DFT results

RhFe2 (I4/mmm) by DFT-r2SCAN → electronic DOS at the Fermi energy 0.50 per eV per atom